Computed values

When gaseous FeOF2 (name: difluorooxoiron) is calculated with binary-encounter-Bethe (BEB) theory on Hartree-Fock orbitals with an ωB97M-V threshold (remark: not checked against measurements; its ionization threshold is unsure), the total electron impact ionisation cross-section at 12 eV is 0.00149 Å² and the total electron impact ionisation cross-section at 15 eV is 0.0662 Å².
We ran binary-encounter-Bethe (BEB) theory on G0W0 levels//ωB97X-D3(BJ) on gaseous OsCl4 (name: osmium tetrachloride) (remark: not checked against measurements; a ground state's spin is unsure) and found that its total electron impact ionisation cross-section at 12 eV is 0.368 Å², its total electron impact ionisation cross-section at 15 eV is 2.67 Å², its total electron impact ionisation cross-section at 20 eV is 7.43 Å², its total electron impact ionisation cross-section at 30 eV is 13.5 Å², its total electron impact ionisation cross-section at 50 eV is 18.2 Å² and its total electron impact ionisation cross-section at 70 eV is 19.0 Å².
We ran binary-encounter-Bethe (BEB) theory on G0W0 levels//ωB97X-D3(BJ) on gaseous PH2(NCO) (name: (isocyanato)phosphine) (remark: not checked against measurements) and found that its total electron impact ionisation cross-section at 12 eV is 0.307 Å², its total electron impact ionisation cross-section at 15 eV is 1.07 Å², its total electron impact ionisation cross-section at 20 eV is 2.86 Å², its total electron impact ionisation cross-section at 30 eV is 5.65 Å², its total electron impact ionisation cross-section at 50 eV is 8.09 Å² and its total electron impact ionisation cross-section at 70 eV is 8.70 Å².
When gaseous BMe2(OH) (name: hydroxydimethylborane) is calculated with binary-encounter-Bethe (BEB) theory on G0W0 levels//ωB97X-D3(BJ) (remark: not checked against measurements), the total electron impact ionisation cross-section at 12 eV is 0.0717 Å², the total electron impact ionisation cross-section at 15 eV is 0.784 Å², the total electron impact ionisation cross-section at 20 eV is 3.08 Å², the total electron impact ionisation cross-section at 30 eV is 6.48 Å², the total electron impact ionisation cross-section at 50 eV is 9.37 Å² and the total electron impact ionisation cross-section at 70 eV is 10.1 Å².
When gaseous ScCl2(OSiMe3) (name: dichloro(trimethylsiloxo)scandium) is calculated with binary-encounter-Bethe (BEB) theory on G0W0 levels//ωB97X-D3(BJ) (remark: not checked against measurements), the total electron impact ionisation cross-section at 12 eV is 0.366 Å², the total electron impact ionisation cross-section at 15 eV is 3.28 Å², the total electron impact ionisation cross-section at 20 eV is 9.29 Å², the total electron impact ionisation cross-section at 30 eV is 17.2 Å², the total electron impact ionisation cross-section at 50 eV is 23.4 Å² and the total electron impact ionisation cross-section at 70 eV is 24.6 Å².
We ran binary-encounter-Bethe (BEB) theory on G0W0 levels//ωB97X-D3(BJ) on gaseous CrO2Et2 (name: diethyldioxochromium) (remark: not checked against measurements) and found that its total electron impact ionisation cross-section at 12 eV is 0.346 Å², its total electron impact ionisation cross-section at 15 eV is 1.94 Å², its total electron impact ionisation cross-section at 20 eV is 5.94 Å², its total electron impact ionisation cross-section at 30 eV is 11.9 Å², its total electron impact ionisation cross-section at 50 eV is 17.1 Å² and its total electron impact ionisation cross-section at 70 eV is 18.5 Å².
We ran binary-encounter-Bethe (BEB) theory on G0W0 levels//ωB97X-D3(BJ) on gaseous GeFBr3 (name: tribromofluorogermane) (remark: not checked against measurements) and found that its total electron impact ionisation cross-section at 12 eV is 0.241 Å², its total electron impact ionisation cross-section at 15 eV is 2.52 Å², its total electron impact ionisation cross-section at 20 eV is 6.37 Å², its total electron impact ionisation cross-section at 30 eV is 11.4 Å², its total electron impact ionisation cross-section at 50 eV is 15.1 Å² and its total electron impact ionisation cross-section at 70 eV is 15.7 Å².
When gaseous TeO2(OH) (name: hydroxodioxotellurium) is calculated with binary-encounter-Bethe (BEB) theory on G0W0 levels//ωB97X-D3(BJ) (remark: not checked against measurements), the total electron impact ionisation cross-section at 12 eV is 0.137 Å², the total electron impact ionisation cross-section at 15 eV is 0.946 Å², the total electron impact ionisation cross-section at 20 eV is 2.84 Å², the total electron impact ionisation cross-section at 30 eV is 5.66 Å², the total electron impact ionisation cross-section at 50 eV is 8.33 Å² and the total electron impact ionisation cross-section at 70 eV is 9.14 Å².